{"compound": "3C-SiC", "system": "interstitial Ta (Ta_i) diffusion, charge state +1", "method": "RPA+ on r²SCAN's orbitals", "remark": "r2SCAN's barrier changed by -0.30 eV from the smaller supercell to the larger, so it may not be converged in the cell's size; In r2SCAN, at the lowest form, the triplet lies only +0.33 eV from the closed shell before it relaxes, and it has a path only in the smaller cell; r2SCAN's gap at that k-point is only 0.44 eV in one structure, and the RPA is unsure at small gaps; this method missed its lab check", "migration barrier (in all three dimensions) [eV]": 1.16}
{"compound": "hexagonal BN", "space_group": "P63/mmc", "system": "interstitial Al (Al_i) diffusion, charge state +1", "method": "DFT-HSE06", "migration barrier (within the (0 0 1) plane) [eV]": 0.20}
{"compound": "monoclinic HfO2", "space_group": "P21/c", "system": "diffusion of the In_Hf-V_Hf complex, charge state -5", "method": "DFT-r2SCAN", "remark": "The guest and the vacancy have formal charges of one sign, so they may repel, and be kept together only by the definition", "migration barrier (along [0 0 1]) [eV]": 2.92, "top of the highest hop in which the guest moves [eV]": 1.10, "upper bound on the migration barrier (within the (1 0 0) plane) [eV]": 2.98, "upper bound on the migration barrier (in all three dimensions) [eV]": 3.83}